{"compound": "Zr diffusion along the coincidence interface of Cu(111) with Ti(0001)", "system": "matched at 4:3 surface cells, rotated by 30°, Ti strained by -0.6% and -0.6%", "method": "PBEsol", "remark": "the same calculation in r2SCAN missed its lab check; an idealized interface; may depend on the cell's width", "sum of migration energy along [-101] and any defect formation energy [eV]": 1.21, "sum of migration energy along [1-21] and any defect formation energy [eV]": 1.21, "change in diffusion activation energy from bulk to boundary (direction of lowest activation energy) [eV]": -0.46, "effective boundary activation energy with segregation, Q_gb + E_seg, minus the bulk activation energy (lowest-Q direction) [eV]": -0.61}
{"compound": "amorphous Ga-Zn mixed oxide with a molar Ga-to-Zn ratio of 1:1", "system": "O atom (neighbours Ga at 1.80 Å (which has 4 O), Zn at 1.98 Å (4 O), Ga at 2.02 Å (5 O)), no defects, quench #6, broadening = 1 eV, energy calibrated to expt. ZnO peak", "method": "r2SCAN with half a core hole", "remark": "not checked against measurements; a learned potential made the glass", "O K-edge XAS peak cross-section (1st of 3 peaks) [Mb]": 1.18, "O K-edge XAS peak cross-section (peak 2 of 3) [Mb]": 0.90, "oxygen K-edge X-ray absorption cross section at peak 3 of 3 [Mb]": 0.83}